First-principles data

compound	symmetry	system	method	result	measured
LaGaO	P4/nmm	-	r²SCAN	formation energy -2.16 eV per atom	-
CuAg2SbS4	I-42m	temperature: 300	r²SCAN	share of the heat-carrying phonons' scattering that is by four-phonon collisions at 300 K by the Boltzmann equation in r2SCAN 32.0 %; free path beyond which half of the heat is carried at 300 K by the Boltzmann equation in r2SCAN 7.7 nm	-
CsRbCdSnTe4	P-42c	(310) surface	r²SCAN+rVV10	surface energy 0.38 J/m²	-
WSeS	P-3m1	-	r²SCAN+D4	lattice thermal conductivity along a at 300 K by the Boltzmann equation in r2SCAN 81.62 W/(m K); lattice thermal conductivity along b at 300 K by the Boltzmann equation in r2SCAN 81.62 W/(m K); lattice thermal conductivity along c at 300 K by the Boltzmann equation in r2SCAN 1.86 W/(m K); share of the heat-carrying phonons' scattering that is by four-phonon collisions at 300 K by the Boltzmann equation in r2SCAN 2.0 %; free path beyond which half of the heat is carried at 300 K by the Boltzmann equation in r2SCAN 200.2 nm; mean lattice thermal conductivity with one isotope of each element at 300 K by the Boltzmann equation in r2SCAN 59.42 W/(m K)	-
Ca2AsS	R-3m	-	r²SCAN	energy above competing phases 165 meV/atom; states at Fermi level 0.49 per eV per atom	-
NbTh2N3	Immm	-	r²SCAN	volume 15.6 Å³ per atom	-
TiAlO3	R32	-	HSE	theoretical band gap 1.23 eV	-
Sc3Ag2AsTe4	R-3m	-	r²SCAN+rVV10	bulk modulus 65 GPa	-
HfSiTe	P4/nmm	-	r²SCAN	formation energy -0.79 eV per atom	-
VNiBiPbO6	R3	double counting: following, bands: r2scan, kelvin: 600, wavelength: 633	r²SCAN+DMFT at 600 K with no U on the anions, paramagnetic, at long wavelengths	long-wave refractive index by DMFT 2.88	-
In2Se3	P63mc	-	HSE06 with spin-orbit coupling where it matters, over all directions	mean electron effective mass 0.36 electron masses	In2Se3 (phase not stated): electron mass 0.24 m_e
NaCuInAlTe4	I-4	-	r²SCAN+rVV10	shear modulus 12 GPa; Young's modulus 33 GPa	-
Mg6NiO8	Fm-3m	temperature: 300	HSE	lattice thermal conductivity in its best direction at 300 K by the Boltzmann equation in HSE06 18.55 W/(m K); mean lattice thermal conductivity with one isotope of each element at 300 K by the Boltzmann equation in HSE06 19.24 W/(m K); share of the heat-carrying phonons' scattering that is by four-phonon collisions at 300 K by the Boltzmann equation in HSE06 3.7 %; free path beyond which half of the heat is carried at 300 K by the Boltzmann equation in HSE06 45.2 nm; lattice thermal conductivity along a at 300 K by the Boltzmann equation in HSE06 18.55 W/(m K); lattice thermal conductivity along b at 300 K by the Boltzmann equation in HSE06 18.55 W/(m K)	-
Si3Te2O12(0001) surface	R-3	-	r²SCAN	surface energy 1.17 J/m²	-
NbLaO4(010) surface	Cmc21	-	r²SCAN	surface energy 0.76 J/m²	-
HgMg2	P6222	-	r²SCAN	formation energy -0.14 eV per atom	HgMg2 (phase not stated): formation enthalpy -79.9 kJ/mol (298 K, Knudsen effusion mass spectrometry)